crystal & case & method & remark & Al 2p3/2 CLS relative to the substrate component [eV] \\
\hline
bare α-Al2O3 (0001) substrate & surface Al atom (bonded to 3 O, and to O of the adsorbate; 0.2 Å above the adsorbate-free surface's top heavy atom) beside reacted SiMe3(OMe) (split into C3H9OSi (on Al and O) and CH3 (on Al)), surface coverage 0.73 nm⁻² & PBEsol ΔSCF on r²SCAN+rVV10 geometries & its lab check passed, but had no case like this; other products may be lower & -0.07 \\